{"formula": "Mn₂Ru₄GaGe", "sg": "R3̄m, No. 166", "xc": "r2SCAN meta-GGA", "bulk modulus [GPa]": 231}
{"formula": "Ca₃Fe₃SbSi₂O₁₄", "sg": "P321, No. 150", "xc": "r²SCAN+U", "mean Bader charge (Ca) [e]": 1.67, "mean Bader charge (Fe) [e]": 1.90, "mean Bader charge (Sb) [e]": 3.06, "mean Bader charge (Si) [e]": 3.30, "mean Bader charge (O) [e]": -1.45}
{"formula": "Ho₂ZrS₅", "sg": "Pnma, No. 62", "xc": "r2SCAN meta-GGA", "mean Bader charge (Ho) [e]": 1.97, "mean Bader charge (Zr) [e]": 2.18, "mean Bader charge (S) [e]": -1.23}
{"formula": "LaPd₃Au₂", "sg": "P6/mmm, No. 191", "xc": "r2SCAN meta-GGA", "mean Bader charge (La) [e]": 1.79, "mean Bader charge (Pd) [e]": -0.26, "mean Bader charge (Au) [e]": -0.50}
{"formula": "LiRhSnO₄", "sg": "Imma, No. 74", "xc": "r2SCAN meta-GGA", "electrons per atom (filled shells, Rh 4d)": 7.3, "band centre from the valence band top (filled shells, Rh 4d) [eV]": -2.00, "electrons per atom (filled shells, Sn 5s)": 0.7, "band centre from the valence band top (filled shells, Sn 5s) [eV]": -7.23, "electrons per atom (filled shells, Sn 5p)": 0.9, "band centre from the valence band top (filled shells, Sn 5p) [eV]": -5.42}
{"formula": "Th₂Mn₂Ge₂C", "sg": "C2/m, No. 12", "xc": "r2SCAN meta-GGA", "states at the Fermi level per eV per atom of its element (Th 6d)": 0.45, "states at the Fermi level per eV per atom of its element (Th 5f)": 0.15, "states at the Fermi level per eV per atom of its element (Mn 3d)": 0.43, "states at the Fermi level per eV per atom of its element (Ge 4s)": 0.012, "states at the Fermi level per eV per atom of its element (Ge 4p)": 0.15, "states at the Fermi level per eV per atom of its element (C 2p)": 0.094}
{"formula": "Y₂PdCu₄Ga₃", "sg": "P4̄m2, No. 115", "xc": "r2SCAN meta-GGA", "states at the Fermi level per eV per atom of its element (Y 4d)": 0.95, "states at the Fermi level per eV per atom of its element (Pd 4d)": 0.26, "states at the Fermi level per eV per atom of its element (Cu 3d)": 0.13, "states at the Fermi level per eV per atom of its element (Ga 4s)": 0.048, "states at the Fermi level per eV per atom of its element (Ga 4p)": 0.60}
{"formula": "Pt₂B", "sg": "Fm3̄m, No. 225", "xc": "r2SCAN meta-GGA", "states at the Fermi level [per eV per atom]": 0.24}
{"formula": "YMnCoC2", "sg": "I-4m2", "xc": "r2SCAN meta-GGA", "net magnetic moment [μB per atom]": 0.00}
{"formula": "Ba₄Pt₂Au", "sg": "I4̄2d, No. 122", "xc": "r2SCAN meta-GGA", "colour CIELAB (L*)": 65, "colour CIELAB (a*)": 25, "colour CIELAB (b*)": 15, "colour CIELAB (C*)": 30}
{"formula": "CaGeSe₂", "sg": "Pm, No. 6", "xc": "r²SCAN+rVV10", "nearest neighbours (Ge–Se) [Å]": 2.59, "nearest neighbours (Ca–Se) [Å]": 2.91}
{"formula": "Ba₂PdAgSb₂", "sg": "P6̄m2, No. 187", "xc": "r²SCAN+rVV10", "mean Bader basin volume (Ba) [Å³]": 28.1, "mean Bader basin volume (Pd) [Å³]": 27.3, "mean Bader basin volume (Ag) [Å³]": 26.3, "mean Bader basin volume (Sb) [Å³]": 36.5}
{"formula": "Y₃PdPtAgIn₃", "sg": "P6̄, No. 174", "xc": "r2SCAN meta-GGA", "mean Bader basin volume (Y) [Å³]": 15.8, "mean Bader basin volume (Pd) [Å³]": 26.7, "mean Bader basin volume (Pt) [Å³]": 29.1, "mean Bader basin volume (Ag) [Å³]": 22.6, "mean Bader basin volume (In) [Å³]": 24.4}
{"formula": "RbKWS₄", "sg": "P2₁/m, No. 11", "xc": "r²SCAN+rVV10", "energy above hull [meV/atom]": 1, "cohesive energy [eV/atom]": 4.36, "density [g/cm³]": 3.61, "formation energy with spin-orbit coupling [eV/atom]": -1.143}
{"formula": "C14H15IO4S", "sg": "P-1", "xc": "r²SCAN+rVV10 shifted to the HSE06 gap", "refractive index at 589 nm (at 51° from b)": 1.64, "refractive index at 589 nm (at 27° from c)": 1.82, "refractive index at 589 nm (at 24° from a)": 1.97}
{"formula": "Ba₂YF₇", "sg": "P2₁/c, No. 14", "xc": "r2SCAN meta-GGA", "hole mass (at 7° from the normal to the ab plane) [m_e]": 23}